r2SCAN predicts that Zr2FeNiIr2Al2(101) surface [No. 115] (outermost layer half a plane of FeNi, subsurface 2 Al) has a work function φ of 4.3 eV. r2SCAN+rVV10 gives a random solid solution of Ti0.741Hf0.259Se2 [No. 164] an atomic volume of 23 Å^3/atom. r2SCAN predicts that a random solid solution of Sc0.1In0.9TaO4 [No. 13] has a ΔH_mix of 1.0 meV/atom, a regular-solution interaction parameter of 0.066 eV per shared site, a mass per unit volume of 8.10 g/cm³ and a relative volume of mixing ΔV_mix/V_Vegard of 0.0 %. r2SCAN predicts that the (311) surface of AlTa7N8 [Fm-3m] (ending in 2 N (out of 3 N) over AlTa (out of AlTa3) and 3 N and, on the other side, ending in 2 Ta (out of AlTa3) over N (out of 3 N) and N) has an avg. surface energy γs of 1.67 J/m2 and an average of the principal surface stresses (mean of both faces, tension positive) of 3.3 N/m.